DFT results

Crystal	Symmetry	Theory	Tuned share of exact exchange at short range [%]	Spread of the Wannier function that it's tuned on [Å²]
LiAsO₃	#52	an optimally tuned hybrid (PBE-based)	27.2	0.80